{"formula": "N-doped m-ZrO2 (P21/c), 3.12% of anion sites substituted, with 1.56% compensating O vacancies", "case": "clamped to the polar phase's (001) plane at 0% biaxial strain, in its own lowest orientation, Zr32O61N2 cell", "xc": "HSE06 on r²SCAN+rVV10 geometries", "remark": "not checked against measurements", "highest filled level relative to the polar Pca21 film's (aligned at the anions) [eV]": -0.05, "lowest empty level relative to the polar Pca21 film's (aligned at the anions) [eV]": 0.08}
{"formula": "Gd-substituted Pbca Hf0.5Zr0.5O2 (antipolar orthorhombic), Gd/(all cations) = 12.5%, compensating O vacancy site fraction = 3.12%", "case": "clamped to the polar phase's (001) plane at 0% biaxial strain, in its own lowest orientation, one quasi-random Hf14Zr14Gd4O62 cell", "xc": "HSE06 on r²SCAN+rVV10 geometries", "remark": "not checked against measurements; 4f levels left out", "highest filled level relative to the polar Pca21 film's (aligned at the anions) [eV]": -0.05, "lowest empty level relative to the polar Pca21 film's (aligned at the anions) [eV]": -0.05}
{"formula": "polar orthorhombic (Pca21) HfO2 with In on 6.25% of the cation sites and compensating vacancies on 1.56% of the O sites", "case": "clamped to the polar phase's (111) plane at 0% biaxial strain, in its own lowest orientation, one quasi-random Hf30In2O63 cell", "xc": "HSE06 on r²SCAN+rVV10 geometries", "remark": "not checked against measurements", "highest filled level relative to the polar Pca21 film's (aligned at the anions) [eV]": 0.00, "lowest empty level relative to the polar Pca21 film's (aligned at the anions) [eV]": 0.00}
{"formula": "polar orthorhombic (Pca21) ZrO2 with Al on 12.5% of the cation sites and compensating vacancies on 3.12% of the O sites", "case": "clamped to the polar phase's (111) plane at +2% biaxial strain, in its own lowest orientation, one quasi-random Zr28Al4O62 cell", "xc": "HSE06 on r²SCAN+rVV10 geometries", "remark": "not checked against measurements; the polar phase is strongly distorted; the best-oriented polar phase is strongly distorted", "highest filled level relative to the polar Pca21 film's (aligned at the anions) [eV]": 0.04, "lowest empty level relative to the polar Pca21 film's (aligned at the anions) [eV]": -0.03}
{"formula": "polar orthorhombic (Pca21) HfO2 with Y on 6.25% of the cation sites and compensating vacancies on 1.56% of the O sites", "case": "clamped to the polar phase's (111) plane at +1% biaxial strain, in its own lowest orientation, one quasi-random Hf30Y2O63 cell", "xc": "HSE06 on r²SCAN+rVV10 geometries", "remark": "not checked against measurements", "highest filled level relative to the polar Pca21 film's (aligned at the anions) [eV]": 0.00, "lowest empty level relative to the polar Pca21 film's (aligned at the anions) [eV]": 0.00}
{"formula": "(La, Nb) co-doped monoclinic HfO2 (P21/c) with 6.25% La and 6.25% Nb on the cation sites", "case": "clamped to the polar phase's (001) plane at -2% biaxial strain, in its own lowest orientation, one quasi-random Hf28La2Nb2O64 cell", "xc": "HSE06 on r²SCAN+rVV10 geometries", "remark": "not checked against measurements", "highest filled level relative to the polar Pca21 film's (aligned at the anions) [eV]": -0.03, "lowest empty level relative to the polar Pca21 film's (aligned at the anions) [eV]": -0.07}
{"formula": "P21/c monoclinic phase of HfO2 with Er dopants at 6.25% of cation sites and charge-neutralizing O vacancies at 1.56% of sites", "case": "clamped to the polar phase's (001) plane at 0% biaxial strain, in its own lowest orientation, one quasi-random Hf30Er2O63 cell", "xc": "HSE06 on r²SCAN+rVV10 geometries", "remark": "not checked against measurements; 4f levels left out", "highest filled level relative to the polar Pca21 film's (aligned at the anions) [eV]": -0.06, "lowest empty level relative to the polar Pca21 film's (aligned at the anions) [eV]": 0.38}
{"formula": "polar orthorhombic (Pca21) ZrO2 with Sc on 12.5% of the cation sites and compensating vacancies on 3.12% of the O sites", "case": "clamped to the polar phase's (001) plane at 0% biaxial strain, in its own lowest orientation, one quasi-random Zr28Sc4O62 cell", "xc": "HSE06 on r²SCAN+rVV10 geometries", "remark": "not checked against measurements", "highest filled level relative to the polar Pca21 film's (aligned at the anions) [eV]": 0.00, "lowest empty level relative to the polar Pca21 film's (aligned at the anions) [eV]": 0.00}
{"formula": "tetragonal polymorph of HfO2 (P42/nmc) with tin replacing 6.25% of the host cations", "case": "clamped to the polar phase's (111) plane at -2% biaxial strain, in its own lowest orientation, one quasi-random Hf30Sn2O64 cell", "xc": "HSE06 on r²SCAN+rVV10 geometries", "remark": "not checked against measurements; the tetragonal cell is distorted, and is tetragonal only on average", "highest filled level relative to the polar Pca21 film's (aligned at the anions) [eV]": -0.11, "lowest empty level relative to the polar Pca21 film's (aligned at the anions) [eV]": -0.21}
{"formula": "t-HfO2:Gd (P42/nmc) with 6.25% Gd on the cation sublattice and 1.56% charge-compensating V_O on the O sublattice", "case": "clamped to the polar phase's (001) plane at +1% biaxial strain, in its own lowest orientation, one quasi-random Hf30Gd2O63 cell", "xc": "HSE06 on r²SCAN+rVV10 geometries", "remark": "not checked against measurements; the tetragonal cell is distorted, and is tetragonal only on average; 4f levels left out", "highest filled level relative to the polar Pca21 film's (aligned at the anions) [eV]": 0.00, "lowest empty level relative to the polar Pca21 film's (aligned at the anions) [eV]": 0.95}
{"formula": "Ti-alloyed polar Pca2₁ Hf0.5Zr0.5O2 with Ti on 12.5% of cation sites", "case": "clamped to the polar phase's (001) plane at 0% biaxial strain, in its own lowest orientation, one quasi-random Hf14Zr14Ti4O64 cell", "xc": "HSE06 on r²SCAN+rVV10 geometries", "remark": "not checked against measurements", "highest filled level relative to the polar Pca21 film's (aligned at the anions) [eV]": 0.00, "lowest empty level relative to the polar Pca21 film's (aligned at the anions) [eV]": 0.00}
{"formula": "Ti-alloyed polar Pca2₁ HfO2 with Ti on 12.5% of cation sites", "case": "clamped to the polar phase's (111) plane at +2% biaxial strain, in its own lowest orientation, one quasi-random Hf28Ti4O64 cell", "xc": "HSE06 on r²SCAN+rVV10 geometries", "remark": "not checked against measurements", "highest filled level relative to the polar Pca21 film's (aligned at the anions) [eV]": 0.00, "lowest empty level relative to the polar Pca21 film's (aligned at the anions) [eV]": 0.00}
{"formula": "P21/c monoclinic phase of ZrO2 with Sr dopants at 6.25% of cation sites and charge-neutralizing O vacancies at 3.12% of sites", "case": "clamped to the polar phase's (001) plane at 0% biaxial strain, in its own lowest orientation, one quasi-random Zr30Sr2O62 cell", "xc": "HSE06 on r²SCAN+rVV10 geometries", "remark": "not checked against measurements", "highest filled level relative to the polar Pca21 film's (aligned at the anions) [eV]": -0.06, "lowest empty level relative to the polar Pca21 film's (aligned at the anions) [eV]": -0.23}
{"formula": "polar orthorhombic (Pca21) ZrO2 with Gd on 12.5% of the cation sites and compensating vacancies on 3.12% of the O sites", "case": "clamped to the polar phase's (111) plane at +2% biaxial strain, in its own lowest orientation, one quasi-random Zr28Gd4O62 cell", "xc": "HSE06 on r²SCAN+rVV10 geometries", "remark": "not checked against measurements; the polar phase is strongly distorted; a more distorted form of the stress-free polar phase is lower; the best-oriented polar phase is strongly distorted; 4f levels left out", "highest filled level relative to the polar Pca21 film's (aligned at the anions) [eV]": 0.00, "lowest empty level relative to the polar Pca21 film's (aligned at the anions) [eV]": 0.00}
{"formula": "Sc-substituted Pbca HfO2 (antipolar orthorhombic), Sc/(all cations) = 12.5%, compensating O vacancy site fraction = 3.12%", "case": "clamped to the polar phase's (001) plane at -2% biaxial strain, in its own lowest orientation, one quasi-random Hf28Sc4O62 cell", "xc": "HSE06 on r²SCAN+rVV10 geometries", "remark": "not checked against measurements", "highest filled level relative to the polar Pca21 film's (aligned at the anions) [eV]": -0.16, "lowest empty level relative to the polar Pca21 film's (aligned at the anions) [eV]": -0.20}
{"formula": "Sr-substituted Pbca Hf0.5Zr0.5O2 (antipolar orthorhombic), Sr/(all cations) = 3.12%, compensating O vacancy site fraction = 1.56%", "case": "clamped to the polar phase's (111) plane at +1% biaxial strain, in its own lowest orientation, one quasi-random Zr16Hf15SrO63 cell", "xc": "HSE06 on r²SCAN+rVV10 geometries", "remark": "not checked against measurements", "highest filled level relative to the polar Pca21 film's (aligned at the anions) [eV]": -0.08, "lowest empty level relative to the polar Pca21 film's (aligned at the anions) [eV]": 0.27}